Simulation summary

β-Si3N4 (space group P63/m), O on N's site, on the N site with 3 Si neighbours at a mean 1.74 Å, net spin 1 μB at charge -2 and 0 μB at charge -3, in a metastable form at charge -2
functional: DD-r2SCAN
remark: it has rearranged away from the named sites; one charge is never the lowest (negative U); such values missed their lab check
PL band width W(0 K) for electron capture by the -2 state: 0.62 eV
emission linewidth at 0 K for hole capture by the -3 charge state: 0.62 eV

monoclinic hafnia, tin on the hafnium site paired with a missing oxygen atom, 3-coordinate O site, mean O–Hf bond length 2.08 Å, spin-only moments 0 μB (charge 0) and 1 μB (charge -1)
functional: HSE06
remark: the host also self-traps holes; such values missed their lab check
emission linewidth at 0 K for hole capture by the -1 charge state: 0.44 eV

diamond cubic Si (space group Fd-3m), Pt on Si's site next to Sn on Si's site, net spin 0 μB at charge +2 and 1 μB at charge +1
functional: HSE06
remark: such values missed their lab check
PL band width W(0 K) for electron capture by the +2 state: 0.10 eV

4H-silicon carbide, nitrogen in an interstitial position, total magnetic moment 1 μB for q = +2 and 0 μB for q = +1
functional: r2SCAN
remark: one charge would lose its carrier to a band; such values missed their lab check
PL band width W(0 K) for electron capture by the +2 state: 0.45 eV

wurtzite gallium(III) nitride, tungsten in an interstitial position, spin magnetic moments of 0 and 1 μB in charge states +4 and +3, respectively, metastable in charge state +4
functional: DD-r2SCAN
remark: such values missed their lab check
PL band width W(0 K) for electron capture by the +4 state: 0.37 eV